Calculated properties

shorted capacitor of monoclinic (P21/c) Hf0.5Zr0.5O2 (001) between RuAl(110) electrodes, 8 cation planes thick, ordered alloy, clamped to the polar phase's lattice, twofold axis a along the polar phase's long axis, CsCl-type RuAl strained to fit the film, abrupt single-domain model, at the wider of its two interfaces by r2SCAN+rVV10 (remark: not checked against measurements) => surface density of contacts between the film's Hf and the electrode's Ru 7.6 per nm², minimum d(Hf–Ru) across the interface (film Hf, electrode Ru) 2.67 Å, average Hf–Ru contact length (Hf in the film, Ru in the electrode) 3.10 Å, surface density of contacts between the film's Hf and the electrode's Al 5.0 per nm², minimum d(Hf–Al) across the interface (film Hf, electrode Al) 2.87 Å, average Hf–Al contact length (Hf in the film, Al in the electrode) 3.00 Å